First-principles data

| crystal | case | functional | shortest distance from the molecule's H to the surface's Ru [Å] | height of the precursor's Ru above the undisturbed layer's top heavy atom [Å] | net Bader charge of the adsorbed molecule [e] |
|---|---|---|---|---|---|
| Ru (0001), bare | bis(ethylcyclopentadienyl)ruthenium adsorbed on a full inhibitor layer of FC6H4NH2 (bound by FC6H4NH2 → C6H5NF* + ½ H2; 2.5 per nm²), less one molecule per cell,, cell footprint 1.57 nm² | r²SCAN+rVV10 | 2.86 | 2.9 | 0.00 |